r²SCAN predicts that a Zn atom (bonded to 4 O; 2.51 Å from the defect) at interstitial H (charge +1; as a hydroxyl; nearest metals Zn at 2.5 Å, Zn at 2.5 Å, In at 2.8 Å, Zn at 3.4 Å and In at 3.5 Å) in low-density amorphous InGaZnO<sub>4</sub> (5.53 g/cm³) (remark: not checked against measurements; a learned potential made the glass; without the cell's charged background, about 0.2 eV higher per unit of positive charge; with the core hole its sign may differ) has an initial-state contribution to the Zn 1s binding energy shift from the average over Zn atoms in the defect-free film of -0.12 eV and an initial-state ΔBE(Zn 1s) vs. the same atom without the defect of 0.51 eV.